First-principles data

| compound | space group | method | result |
|---|---|---|---|
| orthorhombic Y<sub>4</sub>PtS<sub>3</sub> | Cmmm, no. 65 | r2SCAN | compression modulus 85 GPa |
| orthorhombic Ba<sub>3</sub>SeS<sub>2</sub> | Immm, no. 71 | r2SCAN+rVV10 | ∂E<sub>g</sub>/∂p -34.6 meV/GPa; theoretical V(dE_g/dV) 1.54 eV; theoretical logarithmic volume derivative of the minimum direct bandgap 2.30 eV; modulus of hydrostatic compression 44.4 GPa |